hybrid DFT (HSE06) run on α-Al2O3 (space group R-3c), La on Al's site next to interstitial O, charge +1, spin 1/2, about C1 symmetry, nucleus: O with 4 Al at 1.86 to 2.02 Å, 2.34 Å from the atom with the most spin finished: net p spin on the atom (in its PAW sphere) = 0.079 electrons
hybrid DFT (HSE06) run on gallium nitride GaN, Be_Ga defect, charge 0, spin 1/2, about C3v symmetry, nucleus: N with 3 Ga at 1.94 Å, with the most spin finished: net p spin on the atom (in its PAW sphere) = 0.513 electrons